Simulation summary

HSE06@PBE run on GeSb2Se4, sheet, -0.75% biaxial strain in its plane finished: calculated minimum vertical band gap = 0.800 eV
DFT (PBE) run on potassium peroxide (KO) (space group P-62m) finished: ρ_calc = 2.417 g/cm^3, average distance from each atom to its closest neighbor = 2.109 Å, a-axis length = 7.143 Å, lattice constant c = 5.141 Å, mean bond length between the K site and its 6 nearest neighbours = 2.763 Å; vs expt.: KO (Cmce): density 2.4 g/cm³
DFT (PBEsol) run on ScB4N5 (space group R3m) finished: volume = 7.2 Å³/atom
DFT (r2SCAN) run on KInP2S7 (space group C2), biaxially strained by -3% in the (010) plane finished: largest P–ligand distance in the first coordination shell = 2.132 Å, strain along the (010) plane normal = 1.754 %